DFT results

| formula | symmetry | case | theory | calculated band-gap energy [eV] |
|---|---|---|---|---|
| Sr<sub>2</sub>ZrSnO<sub>6</sub>(010) surface | #14 | 5.8-Å-thick slab | SG4 | 2.90 |
| CN | - | (010) slab, ~11 Å thick, outermost C replaced by Si | HISS | 0.00 |